Calculated properties

compound; symmetry; system; functional; mean radial shift ⟨Δr⟩ of the defect's first neighbours (negative if inward) [Å]; maximum change in position of a host atom [Å]
hexagonal Cd3S2Te; P6_3mc, No. 186; neutral Cd_Te, 48-atom host supercell; DFT (r2SCAN); 0.026; 0.144